Calculated properties

[PBE0-D3(BJ)/SMD//B3LYP-D4] the aqueous cleavage of the Si-O bond of SiF2-O in the ring SiF2O(SiH2O)3 (a cluster model of SiO2) by H3PO4, 3 further explicit waters, etchant at 1 mol/L, associative path (remark: this method missed its lab check; the change with temperature is unreliable): log10 of the Eyring rate per bond in s⁻¹ (80 °C, 1 mol/L of etchant) = 2.2, log10 of the Eyring rate per bond in s⁻¹ (160 °C, 1 mol/L of etchant) = 2.2
[LC-ωPBE-D3(BJ)/SMD//B3LYP-D4] Si-Ge bond oxidation in an aqueous medium with H₂SO₅ as the oxidizing agent (SiGe represented by a SiH₃-GeH₃ cluster), concerted oxidation pathway, 3 extra explicit waters, 1 mol L⁻¹ pre-associated etchant (remark: this method missed its lab check; the change with temperature is unreliable; ωB97M-V's barriers for Ge and SiGe are far above those from measured etch rates): log10 of the Eyring rate per bond in s⁻¹ (80 °C, 1 mol/L of preassociated etchant) = -10.4, log10 of the Eyring rate per bond in s⁻¹ (130 °C, 1 mol/L of preassociated etchant) = -8.6
[ωB97M-V/C-PCM//B3LYP-D4] breaking of the Si–O bond in the SiO₂ model compound SiF₃-OSiH₃ by ethanoic acid under aqueous conditions, with 3 extra explicit water molecules and 1 M etchant, via an associative route (remark: this method missed its lab check; the change with temperature is unreliable): log10 of the Eyring rate per bond in s⁻¹ (80 °C, 1 mol/L of etchant) = 2.8
[PBE0-D3(BJ)/SMD//B3LYP-D4] aqueous HF₂⁻ cleavage of the B-N bond of the B(NH₂)₂-NHB(NH₂)₂ cluster, a model of boron nitride, with 3 extra explicit water molecules and 1 M etchant, via an associative route (remark: this method missed its lab check; the change with temperature is unreliable): log10 of the Eyring rate per bond in s⁻¹ (80 °C, 1 mol/L of etchant) = 1.8
[LC-ωPBE-D3(BJ)/SMD//B3LYP-D4] the aqueous cleavage of the Ge-O bond of Ge(OGeH3)2(OH)-OGeH3 (a cluster model of GeO2) by H3PO4, 3 further explicit waters, etchant at 1 mol/L, associative path (remark: this method missed its lab check; the change with temperature is unreliable): log10 of the Eyring rate per bond in s⁻¹ (80 °C, 1 mol/L of etchant) = 5.1, log10 of the Eyring rate per bond in s⁻¹ (160 °C, 1 mol/L of etchant) = 4.1
[r2SCAN-D4/SMD//B3LYP-D4] Si(CH₃)(OH)₂–OSiH₃ + H₃PO₄·H₃O⁺ (aqueous Si–O cleavage, low-k OSG cluster model), extra explicit H2O: 3, etchant: 1 mol/L, preassociated, mechanism: associative (remark: this method missed its lab check; the change with temperature is unreliable): log10 of the Eyring rate per bond in s⁻¹ (80 °C, 1 mol/L of preassociated etchant) = -0.3, log10 of the Eyring rate per bond in s⁻¹ (160 °C, 1 mol/L of preassociated etchant) = 0.0
[LC-ωPBE-D3(BJ)/SMD//B3LYP-D4] aqueous cleavage of the Si-As bond of SiF3-AsH2 (a cluster model of arsenic-doped silicon) by water, +3 explicit H2O, pure H2O, associative (remark: this method missed its lab check; the change with temperature is unreliable): log10 of the Eyring rate per bond in s⁻¹ (80 °C, in pure water) = 5.4, log10 of the Eyring rate per bond in s⁻¹ (160 °C, in pure water) = 5.3
[DLPNO-CCSD(T)/CBS//B3LYP-D4 plus ωB97M-V/SMD solvation] reaction of neutral HF with SiF₃-CH₂NH₂ in water that breaks the Si-C bond (cluster model of an as-made or post-plasma low-k film), with 3 extra explicit water molecules and 1 M etchant, via an associative route (remark: this method missed its lab check; the change with temperature is unreliable): log10 of the Eyring rate per bond in s⁻¹ (80 °C, 1 mol/L of etchant) = -5.9